Simulation summary

Within DFT (PBEsol), monoclinic (P21/c) ZrO2 with Y on 6.25% of the cation sites and Nb on 6.25% of the cation sites (stress-free, one quasi-random Zr28Y2Nb2O64 cell) (remark: not checked against measurements) is found to have an energy difference from the polar Pca2_1 phase, E − E(Pca2_1) of -46.0 meV per formula unit.
H2O2 + GeF3(OSiH3) → GeF3(OOH) + SiH3(OH) (in water) (undissociated molecules at 1 mol/L in pure water, no explicit solvent) was studied in r2SCAN-D4/SMD//B3LYP-D4 (remark: checked against only a few measurements), where its free energy of reaction ΔGr (T = 25 °C) equals 22.9 kJ/mol.
the splitting of the silicon model compound SiH2(OH)-Si(OH)3 at the Si-Si bond by the F⁻ anion in water (3 further explicit waters, etchant at 1 mol/L, associative path) was studied in PBE0-D3(BJ)/SMD//B3LYP-D4 (remark: this method missed its lab check), where its overall free-energy barrier ΔG‡ (25 °C, largest climb from the reactants or any earlier minimum) equals 79.3 kJ/mol and its log₁₀(k_TST/s⁻¹) per bond (25 °C, [etchant] = 1 M) equals -1.1.
Mg at the Σ13 (320)[001] STGB in fcc Cu (one solute atom per 0.69 nm²) was studied in DFT (PBEsol) (remark: the same calculation in r2SCAN missed its lab check), where its segregation energy at the most stable site, relative to a substitutional site in bulk Cu (negative = favorable segregation) equals -0.75 eV.
Within rev-vdW-DF2, the reaction Ir(C2H4)2(acac)* → Ir(CH3C(O)CC(CH3)O)(C2H4)2* + H* on Ir(111) (acac: acetylacetonate) (remark: it probably has a faster way to split) is found to have a carbon-hydrogen distance in the activated complex (bond being broken) of 1.59 Å, a ν_imag of the transition state (magnitude, slab frozen) of 809 1/cm, a total net Bader charge of the adsorbed species in the TS geometry of -0.21 e and a ZPE difference between transition state and initial state of -0.23 eV.
the reaction CH2OH* → CHOH* + H* on Al/Ni-terminated NiAl(110) was studied in r2SCAN+rVV10//rev-vdW-DF2 (remark: not checked against measurements), where its ΔE of reaction with adsorbates at infinite separation equals 0.23 eV.
The band of the Ge-H stretch of GeH bonded to three Ge (2 modes per cell) at the reacting site after the step AsH3(g) → AsH2* + H* (at two bonded surface atoms (bare Ge and bare Ge)) on H/Ge(110) (H-capped everywhere but the reacting site) (1.4 nm² cell) was studied in r2SCAN+rVV10 (remark: the product may have lower forms), where its lowest harmonic frequency in the band equals 2040 1/cm and its position of the band's highest-lying mode in the harmonic approximation equals 2045 1/cm.
A H interstitial (H_{i}) in zinc blende Ge0.5Si0.5 (ordered model, charge -1, no free-carrier scattering, 1e20 defects/cm³) was studied in r2SCAN + T-matrix and Boltzmann transport (remark: this method missed its lab check on dopants that give free carriers; the real, disordered material conducts heat much less well), where its average phonon-defect scattering rate at 0.5 THz due to force-constant changes only equals 0.0053 ns⁻¹, its average phonon-defect scattering rate at 1 THz due to force-constant changes only equals 0.092 ns⁻¹, its average phonon-defect scattering rate at 1.5 THz due to force-constant changes only equals 0.57 ns⁻¹, its average phonon-defect scattering rate at 2 THz due to force-constant changes only equals 2.9 ns⁻¹, its average phonon-defect scattering rate at 3 THz due to force-constant changes only equals 43 ns⁻¹ and its average phonon-defect scattering rate at 4 THz due to force-constant changes only equals 24 ns⁻¹.
Within PBEsol on rescaled r2SCAN geometries (VASP), In-site Tl at the (111) ISF in indium antimonide (space group F-43m, #216) (charge 0) (remark: not checked against measurements) is found to have a segregation energy at the site closest to the fault plane (negative = bound) of 0.004 eV and a segregation energy at the lowest-energy site near the fault (negative = bound) of -0.003 eV.
P on Si's site next to P on Si's site in β-Si3N4 (space group P63/m) (charge 0, Cs symmetry, local vibrational mode: the highest of 4, mainly a stretch of N-P) was studied in RPBE at r2SCAN's lattice, where its ω_harm equals 1232 1/cm.
Within r2SCAN meta-GGA, hafnium nitride (space group Fm-3m, #225) (in shear on (001) along [110], other stresses relaxed) (remark: this method missed its lab check) is found to have a theoretical shear strength at the first true-stress peak of 30.8 GPa and a ratio of ideal shear strength to shear modulus of 0.231.
HfCl4 adsorbed on a full inhibitor layer of butanoic acid (bound by nPrCOOH + OH* → C4H7O2* + H2O; 3.4 per nm²) on a-SiO2 slab with 4.1 surface OH per nm² (1.45 nm² cell) was studied in optB88-vdW//r2SCAN+rVV10 (remark: not checked against measurements; one patch of a glass that a learned potential made; the slab has a lower form), where its adsorption energy for molecular (undissociated) adsorption, negative if favourable equals -1.67 eV.
An In atom (bonded to 6 O at 2.16 to 2.29 Å; 1.8 Å into the amorphous In3GaZn2O8 from the interface) in a stack of bilayer of a-HfO2 on top of a-In3GaZn2O8 was studied in PBEsol ΔSCF on HSE06 geometries (remark: atoms' shifts narrowly missed their lab check; one small model of the interface), where its In 3d BE shift (reference: mean peak position inside the amorphous In3GaZn2O8 film) equals 0.24 eV, its initial-state (IS) term of the In 3d core-level shift (CLS) with the mean line inside the amorphous In3GaZn2O8 taken as zero equals 0.28 eV and its final-state part of the In 3d CLS (vs. a-In3GaZn2O8 interior mean) equals -0.04 eV.
The 48 Ga atoms in amorphous indium-gallium oxide (1:2 In:Ga) (defect-free, quenched sample 1) was studied in r2SCAN with semicore states (remark: such values missed their lab check; a learned potential made the glass), where its all-site mean magnitude of C_Q (eQV_zz/h) for ⁷¹Ga equals 18.7 MHz, its magnitude of the ⁷¹Ga quadrupole coupling constant C_Q averaged over the 18 atoms with 4 O nearest neighbors equals 17.5 MHz, its magnitude of the ⁷¹Ga quadrupole coupling constant C_Q averaged over the 27 atoms with 5 O nearest neighbors equals 18.9 MHz and its magnitude of the ⁷¹Ga quadrupole coupling constant C_Q averaged over the 3 atoms with 6 O nearest neighbors equals 24.7 MHz.
Within LC-ωPBE-D3(BJ)/SMD//B3LYP-D4, aqueous-phase B–O bond scission by H2O, assisted by NH3, in the B(OH)2–OSi(OH)3 cluster model of borosilicate glass (3 further explicit waters, etchant at 1 mol/L, associative path) (remark: this method missed its lab check) is found to have a free energy of the pre-reaction complex with respect to the isolated reactants at 25 °C of 9.6 kJ/mol, a G(TS1) − G(separated reactants) for B–O bond formation with H transfer at 25 °C of 43.3 kJ/mol, a ΔG(INT) vs. separated reactants (adduct, 25 °C) of 0.9 kJ/mol, a free energy of the second transition state (B–O bond breaking) relative to the isolated reactants at 25 °C of 40.4 kJ/mol and a Gibbs free energy change from the separated reactants to the product complex at 25 °C of 13.8 kJ/mol.
Within scalar-relativistic Hartree-Fock, an isolated neutral K–Ge atom pair (lowest electronic state found, relative to the separate atoms) (remark: not checked against measurements) is found to have a pair potential V(r) at r = 1.8 Å of 7.059 eV, a pair potential V(r) at r = 2 Å of 4.064 eV, a pair potential V(r) at r = 2.2 Å of 1.789 eV, a pair potential V(r) at r = 2.4 Å of 0.376 eV and a pair potential V(r) at r = 2.6 Å of -0.432 eV.
Within r2SCAN meta-GGA, an O atom (bonded to 2 Ga and 1 Zn; 2.63 Å from the defect) at an O vacancy holding one H (charge -1; as H on metal; the missing O was bonded to 3 Ga; nearest metals Ga at 1.6 Å, Ga at 1.8 Å, Ga at 2.1 Å, Ga at 3.4 Å and Ga at 3.4 Å) in amorphous gallium-zinc oxide (5:1 Ga:Zn) (remark: not checked against measurements; a learned potential made the glass; metals trap two of the electrons, and in HSE06 such forms are almost never as stable as charge +1; without the cell's charged background, about 0.2 eV higher per unit of positive charge; with the core hole its sign may differ) is found to have an initial-state O 1s core-level shift (CLS) from the mean O binding energy in the defect-free film of -1.04 eV and a change in the atom's initial-state O 1s binding energy on introducing the defect of -0.07 eV.
Within PBEsol on HSE06 geometries, Cl on N's site in wurtzite AlN (space group P63mc) (charge +1, spin 1/2, about Cs symmetry, nucleus: Al with 3 N at 1.85 to 1.87 Å, 1 Cl at 2.46 Å and 2 Al at 2.59 to 2.60 Å, with the most spin) is found to have a ²⁷Al nuclear quadrupole coupling constant (NQCC) of 12.7 MHz and a Voronoi spin population of the atom of 0.259 electrons.
rutile-type TiO2 ((111) film at 0% biaxial strain, space group P42/mnm, the ideal rutile cell's axes a ≤ b, single domain at 0 K and fixed strain) was studied in DFT-LDA (remark: the same calculation in r2SCAN+rVV10 missed its lab check; undoped rutile TiO2 comes out much too soft), where its effective out-of-plane k value over ±1 MV/cm equals 220, its out-of-plane induced polarization at 1 MV/cm equals 19.42 μC/cm2 and its energy density ∫E dP on charging to 1 MV/cm along the surface normal equals 8.72 J/cm³.
HI* on Al/Sc-terminated Al3Sc(111) was studied in detailed balance with unit sticking on optB88-vdW//rev-vdW-DF2 (remark: the same calculation in rev-vdW-DF2 missed its lab check on binding energies), where its log10 of the desorption rate constant in s⁻¹ at 200 °C equals 9.0, its log10 of the desorption rate constant in s⁻¹ at 300 °C equals 9.9 and its log10 of the desorption rate constant in s⁻¹ at 400 °C equals 10.5.
The reaction O-H* + Zr(NMe2)4 → O-Zr(NMe2)3* + HNMe2 (first ligand exchange) on hydroxylated m-ZrO2(001) with 7.5 bridging OH groups per nm² (1.07 nm² cell) was studied in RPBE//r2SCAN+rVV10 (remark: not checked against measurements; crowded by its periodic images), where its adsorption energy before reaction (negative if bound) equals 1.60 eV.
Within transition-state theory on optB88-vdW//r2SCAN+rVV10, (cyclopentadienyl)tris(dimethylamido)hafnium adsorbed on a-HfO2 slab with 6.7 surface OH per nm² (1.19 nm² cell) (remark: not checked against measurements; includes a rearrangement of the surface; one patch of a glass that a learned potential made) is found to have a molecular desorption activation energy from the local Arrhenius slope at 250 °C of 1.66 eV, a log10 of the first-order rate constant for molecular desorption in s⁻¹ at 150 °C of 3.8, a log10 of the first-order rate constant for molecular desorption in s⁻¹ at 250 °C of 7.6, a log10 of the first-order rate constant for molecular desorption in s⁻¹ at 350 °C of 10.1 and a log10 of the first-order rate constant for molecular desorption in s⁻¹ at 450 °C of 12.0.
polar Pca2₁ HfO2 with cation-site Ta and anion-site N fractions of 12.5% and 6.25% respectively (stress-free, one quasi-random Hf28Ta4O60N4 cell, uniform polarization reversal with the polar and spacer layers swapping roles) was studied in HSE06 on r2SCAN+rVV10 geometries, where its theoretical Eg (at the transition state) equals 4.51 eV.
Within PBEsol ΔSCF on r2SCAN+rVV10 geometries, a C atom (in CH2O2; bonded to H and 2 O, and to Si of the surface) of reacted HCOOH (inserted into a surface Si-Si bond) on Si(100)-(2×1) slab with one OH at the same end of every dimer in a row and one H at the opposite end (coverage 0.85 per nm²) (remark: other products may be lower) is found to have a BE(C 1s) relative to E_vac of the surface prior to adsorption (single-line experimental calibration) of 291.59 eV.